Q: What does r2SCAN give for TaCuAg2Te4 [P-42m] (P = 1.5 GPa)?
A: The ΔV/V0 is -5.409 %.

Task: estimate the B1WC result for KNaRbIrH6 [F-43m].
Answer: calculated Eg 4.9 eV

Q: What does PBEsol give for SrAgLiSi2 [I-4m2]?
A: The ρλ perpendicular to the c-axis is 17.59 10⁻¹⁶ Ω m², the c-axis resistivity–mean free path product is 12.91 10⁻¹⁶ Ω m², the ν (Hill average) is 0.217, the speed of sound (longitudinal, polycrystalline) is 5.202 km s⁻¹, the transverse wave speed cT in a polycrystalline solid is 3.128 km s⁻¹ and the Debye temperature from elastic constants is 383.4 K.

Q: What does PBEsol give for CdZn5S5Se [P3m1] (remark: without LO-TO splitting)?
A: The highest optical phonon frequency at Γ is 342 1/cm.